We ran r2SCAN+rVV10 on the reaction NH3(g) + CH3* → NH2* + CH4(g) (exchange with a surface group; the molecule's H atom bonds to the surface group's C atom, and the rest of the molecule stays on the surface) at a surface Ga atom on (10-10)-oriented GaN with an otherwise clean surface and +1.5% in-plane biaxial strain (neighbouring N site occupied by H, cell area 1.35 nm²) and found that its Bader atomic charge Q(Ga) of the reacting atom in the transition-state structure is 1.66 e, its Bader atomic charge Q(C) of the reacting atom in the transition-state structure is -0.45 e, its Bader atomic charge Q(N) of the reacting atom in the transition-state structure is -1.26 e and its Bader atomic charge Q(H) of the reacting atom in the transition-state structure is 0.34 e.